Computed values

Task: estimate the r2SCAN result for AlFeLa₄ (No. 2).
Answer: maximum integrated spin magnetization within an atomic sphere 2.49 μB

Task: estimate the r2SCAN result for NiFeCaAs₂ (No. 119).
Answer: maximum integrated spin magnetization within an atomic sphere 2.59 μB

Q: What does r2SCAN+U give for double perovskite UNiSr₂O₆?
A: The maximum integrated spin magnetization within an atomic sphere is 1.69 μB, the average spin splitting in the highest 1 eV of occupied states is 0.014 eV, the average spin splitting in the lowest 1 eV of unoccupied states is 0.004 eV and the stabilization energy of the best altermagnetic state over the best competing magnetic state is -0.1 meV per magnetic atom.

Q: What does r2SCAN+U give for Rb₃CrO₆H₆ (No. 167)?
A: The maximum integrated spin magnetization within an atomic sphere is 2.49 μB, the average spin splitting in the highest 1 eV of occupied states is 0.000 eV, the average spin splitting in the lowest 1 eV of unoccupied states is 0.009 eV and the stabilization energy of the best altermagnetic state over the best competing magnetic state is 0.0 meV per magnetic atom.

Task: estimate the r2SCAN result for CeCo2P2 (I4/mmm).
Answer: maximum integrated spin magnetization within an atomic sphere 1.05 μB

Task: estimate the r2SCAN+rVV10 result for Tl3Y3NpSe8 (R-3m).
Answer: maximum integrated spin magnetization within an atomic sphere 3.07 μB

Q: What does r2SCAN+rVV10 give for C10H8CuN2O6PV (P-1)?
A: The maximum integrated spin magnetization within an atomic sphere is 0.68 μB.

Q: What does r2SCAN give for NpLuPO (No. 26)?
A: The maximum integrated spin magnetization within an atomic sphere is 3.34 μB and the stabilization energy of the best altermagnetic state over the best competing magnetic state is -75 meV per magnetic atom.